At the PBEsol level, fcc Cu Σ3(111)[11̄0] symmetrical tilt grain boundary with B solute (0.66 nm² per solute atom) (remark: only its sign in r2SCAN was checked against measurements) shows a free-surface minus interface segregation energy per solute atom (Rice-Wang, negative = embrittling), with the most stable site on either fracture surface of -0.36 eV.
According to RPBE, P at the Σ5 symmetric tilt grain boundary with [001] tilt axis and (310) GB plane in bcc Mo (0.78 nm² per solute atom) (remark: only its sign in r2SCAN was checked against measurements) has a free-surface minus interface segregation energy per solute atom (Rice-Wang, negative = embrittling), with the most stable site on either fracture surface of -1.51 eV.